| crystal | system | method | remark | result |
|---|---|---|---|---|
| a free-standing (011) film of 8 cation layers cut from polar orthorhombic (Pca21) Hf0.5Zr0.5O2 | polar axis c, Hf and Zr in alternate planes, with 1 HCl taken up on each face per 37 Å² cell | PBEsol on r²SCAN+rVV10 geometries | not checked against measurements; includes the effect of the field from its faces' net charge; it may have no barrier to the lower form; rough, as the bare film leaves this phase; only metastable | average adsorption energy E_ads per HCl molecule, referenced to the clean slab (negative if favourable) -1.111 eV |
| freestanding (001)-oriented ZrO₂ thin film 6 cation layers thick, cut from the ferroelectric orthorhombic Pca2_1 phase | polar axis c, with 1 × (3 O replaced by 2 N) on each face per 27 Å² cell, faces named by its polarization as cut | one-shot HSE06 on r²SCAN+rVV10 orbitals and geometries | not checked against measurements; the film left that phase as it relaxed, and what it became depends on the search; rough, as the bare film leaves this phase | substitution energy relative to the bare film per 3 O replaced with 2 N, with NH₃ as reactant and H₂O as product (negative if favourable) 4.888 eV |